At the DFT (PBEsol) level, Sc3TaCo4 (space group P4/mmm) (+2% biaxial strain in the (001) plane, other dimensions held) shows a density of states within about 0.2 eV of the Fermi level of 0.953 states/eV per atom, an energy relative to the unstrained cell of 10.88 meV/atom and a mean in-plane stress, positive in tension of 6.449 GPa.

According to DFT (PBEsol), FeNiAs (space group P-62m) (spins parallel) has a density of states within about 0.2 eV of the Fermi level of 0.801 states/eV per atom, a spin polarisation near the Fermi level of -63.42 % and a largest spin moment on one atom of 1.508 μB.

According to DFT (PBEsol), BaCdIrZn6 (space group P3m1) has a density of states within about 0.2 eV of the Fermi level of 0.439 states/eV per atom.

At the HSE06 hybrid DFT level, CaNiSi3 (space group Cmmm) shows a density of states within about 0.2 eV of the Fermi level of 0.231 states/eV per atom.

At the DFT-LDA level, PdAu2In (space group P3m1) (-0.75% uniaxial strain along [11-20]) shows a density of states within about 0.2 eV of the Fermi level of 0.381 states/eV per atom and a mean Fermi velocity of 7.236 10⁵ m/s.

According to r2SCAN+rVV10, TiZrTaSe6 (space group P3m1) (-3% biaxial strain in the (0001) plane) has a density of states within about 0.2 eV of the Fermi level of 0.355 states/eV per atom, an energy relative to the unstrained cell of 19.27 meV/atom and a mean in-plane stress, positive in tension of -4.788 GPa.

According to DFT-LDA, Ba2RuHgN (space group P4/mmm) has a density of states within about 0.2 eV of the Fermi level of 0.495 states/eV per atom.

According to TPSS, MnPd5Si (space group P4/mmm) has a density of states within about 0.2 eV of the Fermi level of 0.356 states/eV per atom, a spin polarisation near the Fermi level of 15.92 % and a largest spin moment on one atom of 3.916 μB.